Computed values

compound, space group, method, long-wavelength refractive index, clamped-ion dielectric permittivity ε(∞), refractive index at a wavelength of 589 nm, Δn (long-wavelength limit), birefringence value (Δn) at λ = 589 nm, Abbe number V_d
AgKTeBr₆, "P312, #149", r²SCAN+rVV10 shifted to the HSE06 gap, 2.14, 4.60, 2.31, 0.061, 0.103, 8.0